DFT results

r²SCAN+rVV10 predicts that a shorted thin-film capacitor of wurtzite-structured Al₀.₆₇Sc₀.₃₃N(0001) with Ti-terminated TiN(111) as top and bottom electrodes (8 cation planes thick, ordered alloy with zigzag chains of the rarer cation, rock-salt TiN strained to fit the film, single domain, with 1/3 O added for each outermost cation at its top interface) (remark: not checked against measurements; the electrode is strained by up to 5.6%; an interface reacted; sensitive to spin; carriers spilled into the film in r2SCAN+rVV10, so barriers and fields reflect a pinned band edge, not the interface; such voltages were far off in lab checks, mostly with the wrong sign) has a built-in voltage Vbi (top minus bottom electron barrier, D = 0) of -0.49 V.

RPBE on r²SCAN+rVV10 geometries predicts that a shorted capacitor of polar (Pca21) Hf0.5Zr0.5O2 (001) between RuAl(110) electrodes (8 cation planes thick, ordered alloy, CsCl-type RuAl strained to fit the film, abrupt single-domain model, polarization counted from cubic fluorite, with 1/2 N added for each outermost cation at its top interface) (remark: not checked against measurements; such voltages were far off in lab checks, mostly with the wrong sign) has a built-in voltage Vbi (top minus bottom electron barrier, D = 0) of -0.07 V.